DFT results

[r²SCAN with a full core hole] amorphous Ga-Zn oxide (Ga:Zn = 2:1), O atom (neighbours Ga at 1.83 Å (which has 4 O), Ga at 1.87 Å (4 O), Zn at 2.00 Å (4 O)), defect-free, quenched sample 5, 1 eV broadening, energy scale calibrated to ZnO's measured peak (remark: not checked against measurements; a learned potential made the glass): O K-edge XANES peak height (absolute cross section, peak 1 of 4) = 1.13 Mb, O K-edge absorption cross section at the 2nd of 4 peaks = 1.06 Mb, peak absorption cross section σ_peak at the oxygen K edge (3rd peak out of 4) = 0.48 Mb, cross section at the 4th of 4 maxima in the O K-edge XANES = 0.36 Mb
[PBEsol ΔSCF on r²SCAN+rVV10 geometries] amorphous Al2O3 with 7.2 OH groups/nm², O atom (bonded to C and Si; accepting an H bond from N, accepting an H bond from O) of intact adsorbed (3-aminopropyl)triethoxysilane, adsorbed at an areal density of 0.45/nm² (remark: not checked against measurements; one small patch, and a learned potential made the glass; the surface is metastable, as it has a lower form): core-level O 1s binding-energy shift (relative to O bonded to C and Si in gaseous APTES) = 0.33 eV